Simulation summary

PBEsol at r2SCAN's lattice predicts that interstitial H next to interstitial N in 4H-SiC [P63mc] (4H polytype, charge 0, Cs symmetry) has a hydrogen–carbon bond distance in the defect center of 1.114 Å and a nitrogen–carbon bond distance in the defect center of 1.405 Å.